When MgZnO2 (Pmc21) with Sb on 12.5% of the Mg sites (2.6×10²¹ cm⁻³) (ordered alloy, periodic array of neutral dopants, at the undoped r2SCAN lattice, site symmetry m, no spin-orbit coupling) is calculated with TASK on r2SCAN geometries (remark: not checked against measurements; the host is distorted throughout the cell; another form is close in energy, and other methods may prefer it), the mean energy of the minority-spin Sb p level in the conduction band (above the valence band edge) is 5.25 eV, the bottom of the minority-spin Sb p level in the conduction band (above the valence band edge) is 4.37 eV, the top of the minority-spin Sb p level in the conduction band (above the valence band edge) is 7.13 eV, the filling of the minority-spin Sb p level in the conduction band is 0.0 % and the share on Sb of the minority-spin Sb p level in the conduction band is 42 %.